{"formula": "NiPd2O4", "sg": "Cmmm", "xc": "DFT-PBEsol", "electronic DOS in a window of about ±0.4 eV centered on the Fermi energy [states/eV per atom]": 0.613, "maximum zone-centre phonon frequency ω_max of the modelled cell [cm⁻¹]": 558.8}
{"formula": "PtCuAl", "sg": "Ama2", "xc": "r²SCAN+SOC", "electronic DOS in a window of about ±0.2 eV centered on the Fermi energy [states/eV per atom]": 0.332}
{"formula": "TiIrAl5", "sg": "P4/mmm", "xc": "DFT-PBEsol", "frequency of the lowest Γ-point optical mode (negative values denote imaginary frequencies) [cm⁻¹]": 142.4}
{"formula": "Mn4Pd3Pt", "sg": "P4/mmm", "xc": "DFT-PBEsol", "remark": "not the ground state; without LO-TO splitting", "highest-frequency Γ mode without LO–TO splitting [cm⁻¹]": 250}
{"formula": "ScNbP2", "sg": "R3m", "xc": "DFT-r2SCAN", "formation energy per atom [eV atom⁻¹]": -1.35}
{"formula": "ScGeTe3", "sg": "P-31m", "xc": "r²SCAN+D3(BJ)", "volume per atom [A^3/atom]": 31.1}
{"formula": "MoSi5Ge6", "sg": "P3m1", "xc": "GFN1-xTB (tight binding)", "volume per atom [A^3/atom]": 23.3}
{"formula": "MgCd4Te5", "sg": "I-4m2", "xc": "DFT-PBEsol", "conduction-band effective mass [m₀]": 0.08}